Simulation summary

With harmonic transition-state theory on RPBE//rev-vdW-DF2, we obtain for the reaction Ru(dmpd)2* → Ru(CH3C(CH)CHC(CH2)CH3)(dmpd)* + H* on Ru(0001) precovered with 0.6 dmpd per nm² (1.59 nm² cell, dmpd: 2,4-dimethylpentadienyl) (remark: any barrier to entering the layer is left out; may be too fast, as any rise to the separated fragments isn't counted) a log10 of the reaction probability per collision from the gas (300 °C, if the layer doesn't block it) of -18.0. With harmonic transition-state theory on optB88-vdW//rev-vdW-DF2, we obtain for SiH(CH₃)₃* → Si(CH₃)₃* + H* on Mo(110) precovered with 5.3 I/nm² (in-plane cell area 1.12 nm²) (remark: the same calculation in rev-vdW-DF2 missed its lab check on clean surfaces' barriers; any barrier to entering the layer is left out; may be too fast, as any rise to the separated fragments isn't counted) a log10 of the reaction probability per collision from the gas (300 °C, if the layer doesn't block it) of -7.9. With harmonic transition-state theory on RPBE//rev-vdW-DF2, we obtain for the reaction Ir(Me-amd)(CO)₂* → Ir(CH₃NC(CH₃)NCH₂)(CO)₂* + H* on Ir(111) precovered with 5.0 C₂H₅ per nm² (1.61 nm² cell, Me-amd: N,N'-dimethylacetamidinate) (remark: may be too fast, as any rise to the separated fragments isn't counted) a log10 of the reaction probability per collision from the gas (300 °C, if the layer doesn't block it) of -33.6.